* amorphous InGaZnO₄ generated with a cooling rate of 270 K/ps, O atom (neighbours Ga at 1.82 Å (which has 3 O), Zn at 1.95 Å (4 O), In at 2.18 Å (6 O); 2.9 Å from the defect) at interstitial H (charge -1; as H on metal; nearest metals Ga at 1.6 Å, Ga at 2.3 Å, In at 2.5 Å, Ga at 3.0 Å and Ga at 3.2 Å): r²SCAN (remark: such values missed their lab check; a learned potential made the glass; usually not the lowest form at this charge) nuclear quadrupole coupling constant C_Q of ¹⁷O 6.15 MHz, asymmetry parameter of the nuclear quadrupole interaction 0.28